[RPA+ on HSE06's orbitals] polar orthorhombic hafnium oxide, Co_i diffusion, charge state +3 (remark: At the highest saddle the closed shell isn't the lowest electronic state; If the spin changes on the way, to 4 unpaired electrons, the barrier in r2SCAN could be as low as 2.86 eV; If the spin changes on the way, to 4 unpaired electrons, the barrier in HSE06 could be as low as 2.84 eV; If the spin changes on the way, to 2 unpaired electrons, the barrier in r2SCAN in the smaller cell could be as low as 3.11 eV; this method missed its lab check): migration barrier along [0 0 1] = 3.61 eV
[RPA+ on r2SCAN's orbitals] wurtzite zinc oxide, B_i diffusion, charge state +3 (remark: this method missed its lab check): E_mig (within the (0 0 1) plane) = 1.21 eV